crystal; symmetry; case; method; remark; result
amorphous In-Ga-Zn oxide (In:Ga:Zn = 3:1:2); -; Zn atom (bonded to 4 O at 1.91 to 2.07 Å), defect-free, quenched sample 2; HSE06 on r2SCAN geometries; "such values missed their lab check; a learned potential made the glass"; C_Q(⁶⁷Zn) -27.7 MHz
a-Si₃N₄ slab terminated by NH₂ (4.3 nm⁻²) and NH (4.3 nm⁻²); -; "reaction [C2H3O2]* + Hf(MeCp)2Me(OMe) → Me* + [C2H3O2]Hf(MeCp)2(OMe) (Hf(MeCp)2Me(OMe) = methoxo(methyl)bis(methylcyclopentadienyl)hafnium) at a full inhibitor layer of acetic acid (bound by AcOH + NH2* → C2H3O2* + NH3; 4.3 per nm²), less one molecule per cell,, 1.16 nm² supercell"; r2SCAN+rVV10; "an unconfirmed saddle; one patch of a glass that a learned potential made; the slab has a lower form"; "length of the reacting Hf–O bond in the transition-state structure 4.08 angstrom; length of the reacting C–Si bond in the transition-state structure 2.36 angstrom; length of the reacting Hf–C bond in the transition-state structure 2.51 angstrom; length of the reacting O–Si bond in the transition-state structure 1.77 angstrom"
gas-phase dissociative ionization e⁻ + CF2=CFCH=CH2 → CH2CHCFCF + F⁺ + 2 e⁻; -; parent molecule: 1,1,2-trifluoro-1,3-butadiene; CCSD(T)//ωB97X-D3(BJ); -; thermodynamic threshold (T = 0 K) 22.80 eV
reaction 2 MoOCl4(g) + 7 SiH2I2(g) → MoSi2(s) + MoO2Cl2(g) + 3/2 SiCl4(g) + 7/2 SiI4(g) + 7 H2(g); -; -; r2SCAN+rVV10//rev-vdW-DF2; this method missed its lab check, putting depositions too far uphill; "reaction energy without zero-point or thermal corrections -5.58 eV; reaction free energy at 200 °C with each gas at 1 bar -7.10 eV; reaction free energy at 300 °C with each gas at 1 bar -7.37 eV; reaction free energy at 400 °C with each gas at 1 bar -7.65 eV"
amorphous In-Ga-Zn oxide (In:Ga:Zn = 4:1:1); -; "O atom (bonded to 3 In and 1 Zn; 3.39 Å from the defect) at interstitial H (charge +1; as a hydroxyl; nearest metals In at 2.4 Å, In at 2.8 Å, In at 2.8 Å, In at 2.9 Å and Ga at 3.0 Å)"; LAK on r2SCAN geometries; "such values missed their lab check; a learned potential made the glass"; ¹⁷O quadrupole coupling constant (C_Q) -2.23 MHz
aqueous oxidation of the Si-H bond of Si(OSiH3)3-H (a cluster model of silicon's native oxide) by HOCl; -; microsolvated by 3 additional H2O, c(etchant) = 1 mol/L, oxidation in multiple steps; LC-ωPBE-D3(BJ)/SMD//B3LYP-D4; this method missed its lab check; "Gibbs energy of activation at 25 °C taken as the largest increase from the reactants or any preceding minimum 139.7 kJ/mol; log10 of the Eyring rate constant per bond (s⁻¹) at 25 °C and 1 M etchant -11.7"
Mo₆SbS₈; R-3; at the r2SCAN equilibrium geometry; r2SCAN + Boltzmann transport with a constant mean free path; "this method missed its lab check; so anisotropic that a polycrystal's value can lie far from the mean"; "single-band carrier concentration at 295 K from the absolute value of the mean R_H 0.786 ×10²² cm⁻³; μ_H(295 K) per nm of mean free path 1.82 cm² V⁻¹ s⁻¹"
a single Mo adatom on Ta(110) with Bi in a quarter of its top layer; -; -; PBEsol; "the same calculation in r2SCAN+rVV10 missed its lab check on metal adatoms; the adatom is metastable, as it's lower once it enters or rearranges the surface; the adatom is partly embedded, or the surface buckles under it; the added element's arrangement is assumed"; adatom adsorption energy E_ads (gas-phase atom as zero, negative if bound) -5.102 eV
bare TiN(100); -; "reaction ZnEt2 → C4H9Zn* + H* (by C-H scission, with the H going to the surface's N; ZnEt2 = diethylzinc), 1.16 nm² cell, gas at 10 Pa"; transition-state theory on optB88-vdW//r2SCAN+rVV10; "r2SCAN+rVV10 missed its lab check on sticking probabilities; with estimated vibrations"; lg(k/s⁻¹) for the reaction starting from the adsorbed state, 250 °C 0.4
LaNi₅P₃; Cmcm; r2SCAN cell and atomic positions, with b > c > a; r2SCAN+SOC + Boltzmann transport with a constant mean free path; the same calculation in r2SCAN missed its lab check; "single-band carrier concentration at 295 K from the absolute value of the mean R_H 4.29 ×10²² cm⁻³; μ_H(295 K) per nm of mean free path 0.780 cm² V⁻¹ s⁻¹"
stepped 4H-SiC(000-1) surface with bilayer steps, H-terminated except at the reaction site; -; "reaction SiH3CH3(g) → SiH2CH3* + H* (dissociative adsorption; SiH2CH3 goes to the C atom and H to the Si atom) at an atom of a step's edge and a top atom bonded to it (bare Si and bare C), 2.62 nm² surface cell"; HSE06-D3(BJ)//r2SCAN+rVV10; r2SCAN+rVV10 missed its lab check on barriers; "activation energy from the adsorbed state 0.19 eV; saddle-point energy relative to the separated reactants -0.46 eV; reverse barrier height E_b,rev 2.91 eV; overall reaction barrier, maximum energy rise from any state to a subsequent state 0.19 eV"
non-crystalline In-Zn oxide of metal composition In:Zn = 1:3; -; "In atom (neighbours O at 2.12, 2.16, 2.21, 2.23, 2.28 and 2.28 Å; nearest metal Zn at 3.05 Å; 3.59 Å from the defect) at an O vacancy (charge +1; the missing O was bonded to 2 In and 1 Zn; nearest metals Zn at 1.8 Å, In at 2.2 Å, In at 2.3 Å, Zn at 3.2 Å and Zn at 3.3 Å)"; r²SCAN; "not checked against measurements; a learned potential made the glass; it may ionize in a larger cell; this method's Ga and In couplings were 30 to 70% too small in two measured radicals; the isotropic part lacks core polarization; this form is never the stable one in HSE06"; "¹¹⁵In isotropic hyperfine coupling constant 58.0 MHz; weakest principal hyperfine coupling to the indium-115 nucleus 57.4 MHz; ¹¹⁵In A-tensor principal value (middle by absolute value) 57.6 MHz; principal hyperfine parameter A_ii of ¹¹⁵In (largest in magnitude) 59.1 MHz"
gaseous NiCpCl; -; -; ωB97X-D3(BJ); -; net dipole moment 4.03 D
bare (111)-oriented copper surface; -; ordered monolayer of the carboxylic acid C5H10O2 (R-COOH → RCOO* + ½ H2, R = butyl), molecules packed at 4.55 per nm², 1 to a cell; rev-vdW-DF2; "this kind of calculation missed its lab check; such changes were mostly too negative"; work function shift relative to the uncoated surface -1.10 eV
oxygen at the coincidence-site-lattice interface between ruthenium (0001) and titanium (0001); -; area per solute 1.01 nm², surface cell ratio 16:13, relative rotation 13.9°, residual Ti strain 2.2% / 2.2%; PBEsol; "the same calculation in r2SCAN missed its lab check; an idealized interface, with no sites tried inside the Ti; a lower structure may exist; the conductor would break within itself first"; change in ideal work of separation per segregant atom, Rice-Wang thermodynamic model, segregant on the Ru fracture surface (negative if embrittling) 1.51 eV
amorphous InGaZnO4 of low density (4.75 g/cm³); -; "10 O atoms (those within 4 Å of the defect) at an O vacancy (charge 0; the missing O was bonded to 3 In; nearest metals In at 1.9 Å, In at 2.1 Å, In at 2.4 Å, Ga at 3.3 Å and Ga at 3.6 Å)"; r²SCAN; "not checked against measurements; a learned potential made the glass"; average initial-state O 1s BE shift vs. the same atoms in the defect-free cell 0.13 eV
amorphous SiCN:H dielectric whose H atomic fraction is 21% (represented by Si₄₆N₃₂C₂₆H₂₈); -; reaction Si-H + HF → Si-F + H2 of one molecule with one Si-H bond, at one 1.49 Å bond picked as typical, with the attacked Si bonded to H at 1.49, N at 1.81, C at 1.94 and C at 2.13 Å, and the leaving H to 1 Si; r2SCAN+rVV10; "the glass is a bond-switching model; this glass's gap and easiest reactions may be those of defects"; "zero-point energy correction to the pre-reaction complex energy (relative to the free gas and the empty glass) 0.00 eV; ΔE_ZPE at the TS (vs. free gas + empty glass) -0.04 eV; vibrational zero-point term in the reaction energy (starting from the free molecule and the gas-free glass, ending with the by-product as free gas) -0.14 eV"
zinc blende BN; -; Zn in an interstitial position; DD-RSH-CAM; -; shortest Zn–N separation, defect charge +2 1.74 angstrom
amorphous quaternary In-Sn-Zn-O oxide, In:Sn:Zn = 1:1:1 by atom count; -; -; r²SCAN; "a learned potential made the glass; not checked against measurements"; O coordination number (average) 3.51
zinc-blende GaP; F-43m; Y on Ga's site, neutral; HSE06 (partly with r2SCAN force constants) + T-matrix and Boltzmann transport; "the same calculation in r2SCAN missed its lab check; from a small supercell, whose images affect the defect strongly"; "threshold defect concentration (10% decrease in lattice thermal conductivity κ_lat, 300 K) 6.2e+17 per cm³; threshold defect concentration (50% decrease in lattice thermal conductivity κ_lat, 300 K) 2e+19 per cm³"
H₃PO₄-mediated Si–N bond cleavage in the Si(NH₂)₂F-NHSiH₃ cluster model of SiN_x in water; -; 3 additional explicit H₂O, etchant at 1 mol L⁻¹, associative reaction path; ωB97M-V/SMD//B3LYP-D4; this method missed its lab check; "electronic energy of the pre-reaction complex with respect to the separated reactants -61.1 kJ/mol; electronic energy of the first saddle point (Si–O bond formation) measured from the separated reactants -53.8 kJ/mol; ΔE_el (separated reactants → INT1 adduct) -110.5 kJ/mol; electronic energy of the second transition state (2 hydrogen transfers) with respect to the isolated reactants -79.5 kJ/mol; electronic energy of the second reaction intermediate (adduct) measured from the reactants at infinite separation -144.3 kJ/mol; ΔE_el(TS3, Si–O formation) vs. separated reactants -125.7 kJ/mol"
gas-phase reaction [GaBr3]2 → 2 GaBr3; -; -; PBE0-D3(BJ); -; "ΔH_diss at 298 K 87.4 kJ/mol; molar reaction entropy Δ_rS_m at 298 K and 1 bar 173 J/(mol K)"
Si cluster model SiH₂(OH)-Si(OH)₃ undergoing Si-Si oxidation by aqueous peroxyacetic acid; -; microsolvated by 3 additional H2O, c(etchant) = 1 mol/L, oxidation in multiple steps; LC-ωPBE-D3(BJ)/SMD//B3LYP-D4; "this method missed its lab check; the change with temperature is unreliable"; log10 of the Eyring rate constant per bond (s⁻¹) at 80 °C and 1 M etchant -0.6
CH2 on S's site in free-standing monolayer 2H-MoS2; -; -; r2SCAN+rVV10; -; stable charge state at midgap Fermi level 0.00 e